Computed values

| compound | space group | method | result |
|---|---|---|---|
| ScPd4Cu | C2/m | r²SCAN | mean interband ε2 from 800 to 2500 nm 29 |
| SrCaCoN2 | C2/m | r²SCAN | quadrupole coupling size (Ca) 3.95 MHz; highest NQR line (Ca) 0.833 MHz; field gradient Vzz (Co) -2.73 ×10²¹ V/m²; field gradient's asymmetry (Co) 0.58; quadrupole coupling size (Co) 27.7 MHz; highest NQR line (Co) 5.74 MHz |
| FrKAuSb (francium potassium gold antimonide) | P21/m, No. 11 | r²SCAN+rVV10 | energy above hull 0.0 meV/atom; density 6.43 g/cm³; formation energy with spin-orbit coupling -0.574 eV/atom |
| Mo-Cr-Ga compound MoCr4Ga | F-43m, No. 216 | r²SCAN | net magnetic moment 0.00 μB/atom |
| Ba-Mg-In compound BaMg6In6 | Immm, No. 71 | r²SCAN | wavelength (dip in reflectance) 720 nm; reflectance (dip in reflectance) 71 % |
| Mg-Hf-Sn compound Mg14HfSn | Amm2, No. 38 | r²SCAN | nearest neighbours (Mg–Mg) 3.04 Å; nearest neighbours (Hf–Sn) 3.10 Å |
| C3H13CaO11P | P21, No. 4 | r²SCAN+rVV10 | distance to the next valence band 0.00 eV |
| Sc-Ni-Rh compound Sc2NiRh | P4/mmm, No. 123 | r²SCAN | mean Bader charge (Sc) 1.53 e; mean Bader charge (Ni) -1.30 e; mean Bader charge (Rh) -1.76 e |
| Br9 Rb3 Sb2 | P21/c, No. 14 | r²SCAN+rVV10 | nearest neighbours (Sb–Br) 2.65 Å; nearest neighbours (Rb–Br) 3.40 Å |
| Ca2Ni3PtAs4 (calcium nickel platinum arsenide) | P-4m2, No. 115 | r²SCAN | colour CIELAB (L*) 75; colour CIELAB (a*) 8; colour CIELAB (b*) 14; colour CIELAB (C*) 16 |
| Ba2Pd4AuGe3 (barium palladium gold germanide) | P-4m2, No. 115 | r²SCAN | volume 21.4 Å³/atom |
| Sr5Ti2N6 (strontium titanium nitride) | C2/c, No. 15 | r²SCAN | elastic constant (C46) -3.3 GPa |
| K2UI2Br4 | C2/m | r²SCAN+U | computed least direct gap 1.71 eV; computed band gap with spin-orbit coupling 1.59 eV |
| K3PuO4(OH)2·2H2O | P21/c, No. 14 | r²SCAN | elastic constant (C11) 70.7 GPa; elastic constant (C12) 18.0 GPa; elastic constant (C13) 36.7 GPa; elastic constant (C22) 58.7 GPa; elastic constant (C23) 11.2 GPa; elastic constant (C33) 58.3 GPa |
| Ba2PaPuO6 | P21/c | r²SCAN+U | sizes of spin moments (with spin-orbit coupling, Pu) 4.22 μB |
| Pb2CoPuO8 (lead cobalt plutonium oxide) | P2/m, No. 10 | r²SCAN | net magnetic moment 0.00 μB/atom |